Simulation summary

Crystal & Symmetry & Case & Method & Result \\
\hline
Ti$_{2}$Ir$_{2}$SnTe (101) surface & No. 122 & - & DFT-r2SCAN & E$_{surf}$ 1.74 J/m² \\
η′-Cu$_{6}$Sn$_{5}$ (010) surface & - & - & RPBE & electron work function 4.13 eV \\
Li$_{6}$Cu$_{4}$Zn$_{4}$BeSi$_{5}$S$_{20}$ & No. 82 & - & DFT-r2SCAN & calculated band gap E$_{g}$ 2.62 eV \\
Ta$_{3}$Co$_{16}$ (11-20) surface & No. 176 & - & DFT-r2SCAN & electron work function 4.52 eV \\
Li6Ca3MgP2N8 & P1 & - & DFT-r2SCAN & cell volume per atom 10.8 A^3/atom \\
Sr9Ru16O48(O2)2 & P-1 & - & DFT-r2SCAN & cell volume per atom 13.9 A^3/atom \\
CdBe7Ge8N16 & P1 & - & r2SCANh & density 5.29 g/cm^3; formation energy ΔE$_{cp}$ relative to the most competing phases 56 meV/atom \\
MgGaGeN$_{3}$ & No. 8 & - & DFT-r2SCAN & density 4.97 g/cm^3; formation energy ΔE$_{cp}$ relative to the most competing phases 48 meV/atom; E$_{coh}$ per atom 4.46 eV atom⁻¹ \\
Cu2Si2S5 & Cmc21 & (100) surface, against: water & HSE06, as a correction to r2SCAN+rVV10 & ionization potential from the HSE06 hybrid functional 5.81 eV; E$_{vac}$ − E$_{C}$ (HSE06) 3.15 eV \\
SrZr(BO$_{3}$)$_{2}$ & No. 148 & - & DFT-r2SCAN & net spin moment 0.00 μB/atom \\
Si$_{2}$BP & No. 122 & - & DFT-HSE06 & calculated band gap E$_{g}$ 0.94 eV \\
Ga$_{2}$Sn$_{2}$S$_{5}$ & No. 33 & - & derived from HSE06, and from the study of doping limits (r2SCAN, against HSE06's band edges) & energy difference between the n-type and p-type doping limits 1.31 eV \\
Zr$_{4}$GaC$_{3}$ & No. 194 & - & DFT-r2SCAN & bulk modulus K 168 GPa \\
SrTaO2N & Cmcm & - & r2SCAN+rVV10 & net spin moment 0.00 μB/atom \\
Rb$_{2}$PdTeO$_{5}$ & No. 63 & - & DFT-r2SCAN & formation enthalpy -1.31 eV atom⁻¹ \\
lithium borocarbide & No. 187 & - & DFT-r2SCAN & shear modulus 126 GPa; Young's modulus E 298 GPa \\